Simulation summary

A sheet of MoSTe (untwisted bilayer, Te facing a hollow of the other layer) was studied in r2SCAN+D3(BJ) (remark: doubtful), where its WF equals 6.0 eV.